{"formula": "CuNiNb2Se6", "sg": "R3m", "xc": "r²SCAN+rVV10", "formation enthalpy [eV atom⁻¹]": -0.7}
{"formula": "Si: the Si(001) surface with 1 Cl, 1 Ge and 3 Si added, structure e44e27", "xc": "PBEsol", "total energy change from the initial state [eV]": -0.44}
{"formula": "trigonal HfMg₂O₁₁Ta₆ (0001)", "sg": "P3̄m1", "xc": "r2SCAN meta-GGA", "surface energy [J/m2]": 1.8}
{"formula": "tetragonal BNaO₄Si", "sg": "I4̄", "xc": "r2SCAN meta-GGA", "calculated density [g/cm^3]": 2.79, "energy above the lowest-energy combination of other phases [meV per atom]": 7, "E_coh [eV atom⁻¹]": 6.05}
{"formula": "monoclinic AlBa₃BiO₃", "sg": "P2₁/m", "xc": "DD-RSH-CAM", "calculated DD-RSH-CAM band gap [eV]": 1.81}
{"formula": "Sc2Ir3Ga", "sg": "P63/mmc", "xc": "r2SCAN meta-GGA", "formation enthalpy [eV atom⁻¹]": -0.9}
{"formula": "rhombohedral C₂Pb₂Zr₃", "sg": "R3̄m", "xc": "r²SCAN+rVV10", "incompressibility [GPa]": 116, "G [GPa]": 69, "modulus of elasticity in tension [GPa]": 173}
{"formula": "tetragonal GdGePt₃", "sg": "P4mm", "xc": "r2SCAN meta-GGA", "calculated density [g/cm^3]": 14.42, "energy above the lowest-energy combination of other phases [meV per atom]": -14, "E_coh [eV atom⁻¹]": 5.96, "density of states at the Fermi level [per eV per atom]": 0.41}
{"formula": "WSe2: monolayer WSe2 with 3 Si added and 2 Se removed, structure 299c4a", "xc": "PBEsol", "total energy change from the initial state [eV]": -1.25}
{"formula": "Na3Li(CO3)2", "sg": "C2/m", "xc": "r2SCAN meta-GGA", "total magnetic moment per atom [μB per atom]": 0.0}
{"formula": "SiO2: α-quartz with 1 B, 2 O and 1 H added, structure b17130", "xc": "r2SCAN meta-GGA", "total energy change from the initial state [eV]": -0.24}
{"formula": "rhombohedral GaO₂Tl", "sg": "R32", "xc": "r2SCAN meta-GGA", "calculated density [g/cm^3]": 8.13, "energy above the lowest-energy combination of other phases [meV per atom]": -17, "E_coh [eV atom⁻¹]": 4.22}
{"formula": "tetragonal BiO₈P₂Y", "sg": "I4̄m2", "xc": "r2SCAN meta-GGA", "calculated density [g/cm^3]": 5.39, "energy above the lowest-energy combination of other phases [meV per atom]": 22, "E_coh [eV atom⁻¹]": 5.66}
{"formula": "NV⁻ in 3C-SiC at (+0.75, +0.75, +2)% strain", "xc": "ΔSCF r²SCAN with Berry-phase dipoles", "Stark dipole Δμz [D]": -0.115}
{"formula": "tetragonal GePb₂Pd₂", "sg": "I4/mmm", "xc": "r²SCAN+rVV10", "total magnetic moment per atom [μB per atom]": 0.0}
{"formula": "monoclinic Ac₂GdLaO₆", "sg": "C2/m", "xc": "r2SCAN meta-GGA", "ferromagnetic stabilization energy relative to the lowest competing magnetic order [meV per magnetic atom]": -0.8}
{"formula": "cubic Br₆K₂Sn", "experimental value": "Br6K2Sn (phase not stated): formation enthalpy -1218 kJ/mol, or -1.4026 eV/atom (298 K)", "xc": "r2SCAN meta-GGA", "formation enthalpy [eV atom⁻¹]": -1.4}
{"formula": "rock-salt BaTe", "sg": "Fm3̄m", "xc": "HSE06 hybrid DFT", "calculated minimum direct band gap [eV]": 2.71}
{"formula": "HfO2: the (−111) surface of monoclinic HfO2 with 1 C, 2 F and 3 H added, structure e04a13", "xc": "PBEsol", "total energy change from the initial state [eV]": -6.31}
{"formula": "hexagonal Dy₃Pt₂RuSn₃ (112̄1)", "sg": "P6̄2m", "xc": "PET-MAD", "MLIP molecular adsorption energy of CH₄ (MLIP-relaxed structures) [eV]": -0.35, "MLIP energy of adjacent coadsorbed CH₄ fragments (MLIP-relaxed structures) [eV]": -0.18}
{"formula": "cubic Cd₄S₃Te", "sg": "P4̄3m", "xc": "r²SCAN+rVV10", "calculated density [g/cm^3]": 5.13, "energy above the lowest-energy combination of other phases [meV per atom]": 33, "E_coh [eV atom⁻¹]": 2.82}
{"formula": "hexagonal Mg₂OsSi₃", "sg": "P6₃/mmc", "xc": "r2SCAN meta-GGA", "mean atomic volume [A^3/atom]": 15}
{"formula": "tetragonal CoGa₅Sc", "sg": "P4/mmm", "xc": "r2SCAN meta-GGA", "formation enthalpy [eV atom⁻¹]": -0.4}
{"formula": "tetragonal Pd₂TlY₅", "sg": "P4/mmm", "xc": "r2SCAN meta-GGA", "mean atomic volume [A^3/atom]": 26}
{"formula": "triclinic F₁₆Li₄O₇Re₄Se", "sg": "P1", "xc": "r²SCAN+rVV10", "formation enthalpy [eV atom⁻¹]": -2.4}
{"formula": "tetragonal Ge₃NiPr", "sg": "I4mm", "xc": "r2SCAN meta-GGA", "remark": "4f moments left out", "total magnetic moment per atom [μB per atom]": 0.0}
{"formula": "triclinic I₂S₂Ta (001)", "sg": "P1̄", "xc": "DD-RSH-CAM, with the vacuum from r²SCAN+rVV10", "ionisation energy (DD-RSH-CAM) [eV]": 5.73, "depth of the DD-RSH-CAM conduction band minimum below the vacuum level [eV]": 3.22}
{"formula": "rhombohedral S₆Ta₃Tm", "sg": "R32", "xc": "r2SCAN meta-GGA", "calculated density [g/cm^3]": 7.67, "energy above the lowest-energy combination of other phases [meV per atom]": -35}
{"formula": "TiTeSe", "sg": "P3m1", "xc": "r²SCAN+D4", "mean atomic volume [A^3/atom]": 25}
{"formula": "tetragonal BiCl₂LiO (001)", "sg": "P4/nmm", "case": "same orientation, cut at a different position", "xc": "r²SCAN+rVV10", "surface energy [J/m2]": 0.9}
{"formula": "orthorhombic BeO₂Zn", "sg": "Pna2₁", "case": "gap: HSE06, wavelength: 589, thickness: 500", "xc": "r2SCAN meta-GGA", "calculated Kane energy EP of the lowest direct interband transition [eV]": 1.78}
{"formula": "hexagonal NNi₃", "xc": "r2SCAN meta-GGA", "mean atomic volume [A^3/atom]": 10}